Simulation summary

- amorphous HfO2 surface bearing 6.7 OH groups per nm², reaction O-H* + ZnEt2 → O-ZnEt* + C2H6 (ZnEt2 = diethylzinc) at a full inhibitor layer of aniline (bound by aniline + OH* → C6H6N* + H2O; 4.2 per nm²), in-plane cell area 1.19 nm², pressure of the gas 10 Pa: transition-state theory on rev-vdW-DF2//r²SCAN+rVV10 (remark: not checked against measurements; one patch of a glass that a learned potential made; with estimated vibrations) Arrhenius activation energy of the reaction from the adsorbed state (250 °C) 1.29 eV, log10 of the rate constant of the reaction from the adsorbed state in s⁻¹ (250 °C) -1.3, log10 of the reverse rate constant in s⁻¹ (250 °C) -4.5, log10 of the reaction probability per collision (250 °C) -14.9
- bare W(110) surface, reaction Al(iBu)3 → Al(iBu)2* + iBu* (Al(iBu)3 = triisobutylaluminium) at a full inhibitor layer of (dimethylamino)trimethylsilane (bound by SiMe3(NMe2) → SiC5H14N* + ½ H2; 2.0 per nm²), less one molecule per cell,, in-plane cell area 1.48 nm², pressure of the gas 10 Pa: transition-state theory on rev-vdW-DF2//r²SCAN+rVV10 (remark: not checked against measurements; from a constrained structure, not a true saddle; with estimated vibrations) Arrhenius activation energy of the reaction from the adsorbed state (250 °C) 0.07 eV, log10 of the rate constant of the reaction from the adsorbed state in s⁻¹ (250 °C) 12.4, log10 of the reverse rate constant in s⁻¹ (250 °C) 11.4, log10 of the forward rate per site in s⁻¹, ignoring the reverse reaction (250 °C) 4.2
- amorphous SiO2 with 4.1 OH per nm², reaction [C8H17O3P]H* + MoO2Cl2 → [C8H17O3P]MoO2Cl* + HCl at a full inhibitor layer of octylphosphonic acid (bound by OctPO3H2 + OH* → PC8H18O3* + H2O; 4.1 per nm²), 1.45 nm² cell, gas at 10 Pa: transition-state theory on r²SCAN+rVV10 (remark: not checked against measurements; an unconfirmed saddle; one patch of a glass that a learned potential made; the slab has a lower form; with estimated vibrations) Arrhenius activation energy of the reaction from the adsorbed state (400 °C) 0.70 eV, log10 of the prefactor of the reaction from the adsorbed state in s⁻¹ (400 °C) 11.5, log10 of the rate constant of the reaction from the adsorbed state in s⁻¹ (400 °C) 6.3, log10 of the reaction probability per collision (400 °C) -7.9
- clean TiN(100), reaction Ru(EtCp)2 → C14H17Ru* + H* (by C-H scission, on the surface's metal atoms; Ru(EtCp)2 = bis(ethylcyclopentadienyl)ruthenium) at a full inhibitor layer of phenylphosphonic acid (bound by PhPO3H2 → PC6H6O3* + ½ H2; 4.5 per nm²), in-plane cell area 1.78 nm², pressure of the gas 10 Pa: transition-state theory on rev-vdW-DF2//r²SCAN+rVV10 (remark: not checked against measurements; from a constrained structure, not a true saddle; its electronic state is in doubt; with estimated vibrations) Arrhenius activation energy of the reaction from the adsorbed state (250 °C) 3.63 eV, log10 of the rate constant of the reaction from the adsorbed state in s⁻¹ (250 °C) -21.5
- bare Ru(0001) surface, reaction Hf(NMe2)4 → Hf(NMe2)3* + NMe2* (Hf(NMe2)4 = tetrakis(dimethylamido)hafnium) at a full inhibitor layer of butylsilane (bound by SiH3(nBu) → SiC4H10* + H2; 6.3 per nm²), in-plane cell area 1.57 nm², pressure of the gas 10 Pa: transition-state theory on optB88-vdW//r²SCAN+rVV10 (remark: not checked against measurements; a surface atom is drawn up, over an unknown barrier; from a constrained structure, not a true saddle; its electronic state is in doubt; the inhibitors move aside, over an unknown barrier; the reference layer relaxed to a lower form; with estimated vibrations) Arrhenius activation energy of the reaction from the adsorbed state (250 °C) 6.94 eV, log10 of the rate constant of the reaction from the adsorbed state in s⁻¹ (250 °C) -58.3, log10 of the reaction probability per collision (250 °C) -70.1